zinc oxide ZnO, N at the O position neighboring Na at the Zn position (N_{O}–Na_{Zn}), minimum-energy configuration at every charge state
functional: HSE06
remark: not checked against measurements
lowest of the three principal elastic dipole components, charge -1, Fermi level pinned to the VBM (positive = lattice dilation): 4.8 eV
P_2 (principal elastic dipole components ordered P_1 ≤ P_2 ≤ P_3, positive = expansive), q = -1, E_F = E_VBM: 6.8 eV
highest principal component of the elastic dipole tensor, P_max (charge state -1, Fermi level at the valence band maximum, positive for expansion of the host): 6.8 eV